Computed values

r2SCAN, against HSE06's band edges gives sulfur-site phosphorus in Zn2SiS4 (space group I-4) a defect's donor level, below the conduction-band bottom of 2.80 eV, a dopant acceptor level above the valence-band top of 1.76 eV and a defect's deepest level, from the nearer band edge of 1.76 eV.
r2SCAN, against HSE06's band edges gives copper at an interstitial site in lutetium pyrosilicate (Lu2Si2O7) (space group P41212) a defect's donor level, below the conduction-band bottom of 1.49 eV, a defect's acceptor level, above the valence-band top of 5.54 eV and a defect's deepest level, from the nearer band edge of 2.21 eV.
r2SCAN, against HSE06's band edges predicts that copper at an interstitial site in AlSi4C4N (space group Pmc21) has a defect's donor level, below the conduction-band bottom of 0.29 eV, a defect's deepest level, from the nearer band edge of 0.29 eV and a defect's acceptor level, above the valence-band top of 3.18 eV.